{"compound": "a 5-atom Mn cluster on Si(111), with one CH3 on each top Si atom", "system": "lowest form found, unreacted with the surface", "method": "rev-vdW-DF2", "remark": "the same calculation in r2SCAN+rVV10 missed its lab check; may include a change of the surface itself; includes a change of depth between the clusters; rests on an intact structure that is metastable against reacting with the surface; a cluster changed between flat and heaped in this method; the flat form may be barely stable, or a saddle; its magnetic state differs between methods", "energy cost of dividing into two surface-bound clusters with 3 and 2 atoms [eV]": 1.44}